DFT results

crystal, space group, case, functional, remark, calculated energy gap [eV], experiment
NbCrB2, Amm2, -, r2SCAN, -, 0.00, -
BaCo3Cu2, P6/mmm, -, HSE06, -, 0.00, -
SrTa2O6, P-31m, "+2.4% biaxial strain in the (10-10) plane, other dimensions held", r2SCAN, -, 4.80, "unstrained SrTa2O6 (orthorhombic, Pnma): band gap = 4.4 eV"
Si6CSn4Ge, P1, -, r2SCAN, doubtful: the gap is so narrow that the bands may be crossed or inverted, 0.05, -